Calculated properties

HfTiV4 [F-43m] by r²SCAN -> interband ε2 (3 eV) 20, interband ε2 (5 eV) 10
RhSc2Zr [Imm2] by r²SCAN -> interband ε2 (0.5 eV) 64, interband ε2 (0.75 eV) 42, interband ε2 (1 eV) 30, interband ε2 (1.25 eV) 26, interband ε2 (1.5 eV) 23, interband ε2 (2 eV) 18
Ag4Mg2Sr3 [C2/m] by r²SCAN -> interband ε2 (0.5 eV) 70, interband ε2 (0.75 eV) 39, interband ε2 (1 eV) 29, interband ε2 (1.25 eV) 22, interband ε2 (1.5 eV) 17, interband ε2 (2 eV) 9.7
LaMnO3 [P63/mmc] by r²SCAN+U -> interband ε2 (0.5 eV) 4.7, interband ε2 (0.75 eV) 2.7, interband ε2 (1 eV) 1.9, interband ε2 (1.25 eV) 1.4, interband ε2 (1.5 eV) 1.2, interband ε2 (2 eV) 0.97
Al6Ca2Pd [P-3m1] by r²SCAN -> interband ε2 (3 eV) 13, interband ε2 (5 eV) 5.2
CaCu2Al2 [I4/mmm] by r²SCAN -> interband ε2 (0.5 eV) 52, interband ε2 (0.75 eV) 29, interband ε2 (1 eV) 26, interband ε2 (1.25 eV) 29, interband ε2 (1.5 eV) 15, interband ε2 (2 eV) 15
Ba3In3Zn2 [C2/m] by r²SCAN -> interband ε2 (0.5 eV) 60, interband ε2 (0.75 eV) 39, interband ε2 (1 eV) 29, interband ε2 (1.25 eV) 26, interband ε2 (1.5 eV) 22, interband ε2 (2 eV) 13
Cu3NbO4 [I-42m] by r²SCAN -> interband ε2 (0.5 eV) 0.90, interband ε2 (0.75 eV) 0.85, interband ε2 (1 eV) 0.82, interband ε2 (1.25 eV) 0.84, interband ε2 (1.5 eV) 0.92, interband ε2 (2 eV) 1.8
Al2La3Sn4 [C2/m] by r²SCAN -> interband ε2 (0.5 eV) 64, interband ε2 (0.75 eV) 44, interband ε2 (1 eV) 33, interband ε2 (1.25 eV) 29, interband ε2 (1.5 eV) 29, interband ε2 (2 eV) 19
Ag3Ca2MgZn4 [P-4m2] by r²SCAN -> interband ε2 (0.5 eV) 97, interband ε2 (0.75 eV) 41, interband ε2 (1 eV) 25, interband ε2 (1.25 eV) 26, interband ε2 (1.5 eV) 16, interband ε2 (2 eV) 6.8
La12Ni6Te [Im-3] by r²SCAN -> interband ε2 (0.5 eV) 82, interband ε2 (0.75 eV) 57, interband ε2 (1 eV) 41, interband ε2 (1.25 eV) 29, interband ε2 (1.5 eV) 24, interband ε2 (2 eV) 17
YFePd6 [P4/mmm] by r²SCAN -> interband ε2 (0.5 eV) 39, interband ε2 (0.75 eV) 39, interband ε2 (1 eV) 38, interband ε2 (1.25 eV) 39, interband ε2 (1.5 eV) 28, interband ε2 (2 eV) 18
FeRh5Al4 [P4/mmm] by r²SCAN -> interband ε2 (3 eV) 16, interband ε2 (5 eV) 5.3
CaGa2IrPt [P4/nmm] by r²SCAN -> interband ε2 (3 eV) 10, interband ε2 (5 eV) 5.3
dimolybdenum carbide [Pnnm] by r²SCAN -> interband ε2 (3 eV) 21, interband ε2 (5 eV) 12
Pd3AgAu3 [P63/m] by r²SCAN -> interband ε2 (0.5 eV) 75, interband ε2 (0.75 eV) 47, interband ε2 (1 eV) 33, interband ε2 (1.25 eV) 27, interband ε2 (1.5 eV) 24, interband ε2 (2 eV) 18
AuBi3Se2 [P-3m1] by r²SCAN+rVV10 -> interband ε2 (0.5 eV) 34, interband ε2 (0.75 eV) 38, interband ε2 (1 eV) 92, interband ε2 (1.25 eV) 51, interband ε2 (1.5 eV) 36, interband ε2 (2 eV) 40
As2P3SeY6 [C2/m] by r²SCAN -> interband ε2 (3 eV) 8.8, interband ε2 (5 eV) 8.8
Bi3Sb4Sn [Amm2] by r²SCAN+rVV10 -> interband ε2 (3 eV) 9.0, interband ε2 (5 eV) 3.3
Be2Cu [Fd-3m] by r²SCAN -> interband ε2 (0.5 eV) 40, interband ε2 (0.75 eV) 31, interband ε2 (1 eV) 24, interband ε2 (1.25 eV) 19, interband ε2 (1.5 eV) 17, interband ε2 (2 eV) 12
O4PdSb2 [P4/ncc] by r²SCAN -> interband ε2 (0.5 eV) 0.05, interband ε2 (0.75 eV) 1.3, interband ε2 (1 eV) 1.2, interband ε2 (1.25 eV) 0.55, interband ε2 (1.5 eV) 0.36, interband ε2 (2 eV) 1.1
PdZn2Zr [Cmcm] by r²SCAN -> interband ε2 (3 eV) 12, interband ε2 (5 eV) 8.1
HoPd3S4 [Pm-3n] by r²SCAN -> interband ε2 (0.5 eV) 23, interband ε2 (0.75 eV) 8.1, interband ε2 (1 eV) 2.5, interband ε2 (1.25 eV) 4.5, interband ε2 (1.5 eV) 6.0, interband ε2 (2 eV) 15
BiNi4Sb3Sr2 [P-4m2] by r²SCAN -> interband ε2 (3 eV) 9.2, interband ε2 (5 eV) 6.3